First-principles data

* Zn2SnO4 [P4122], interstitial Co: DFT (r2SCAN) (remark: the guest may have taken a host atom's site) QTAIM charge of the Co atom with the defect in the +4 charge state 1.66 e, QTAIM charge of the Co atom with the defect in the +3 charge state 1.48 e, QTAIM charge of the Co atom with the defect in the +2 charge state 1.35 e